Within r2SCAN+rVV10, BiCaO2Cl (No. 11) is found to have a mass density of 5.42 g/cm3, a signed distance to the hull of all other phases (positive above) of -56 meV per atom and a cohesive energy of 4.64 eV/atom.